Computed values

We ran ωB97X-D3(BJ) on the gas-phase protonolysis TS for RuCl₄ + H₂O₂ → Ru(OOH)Cl₃ + HCl (singlet path) (remark: spin-contaminated) and found that its Ru-Cl distance (breaking bond) is 2.47 Å, its Ru-Cl Mayer bond order (breaking bond) is 0.59, its H-O distance (breaking bond) is 1.28 Å, its H-O Mayer bond order (breaking bond) is 0.37, its Ru-O distance (forming bond) is 2.03 Å and its Ru-O Mayer bond order (forming bond) is 0.87.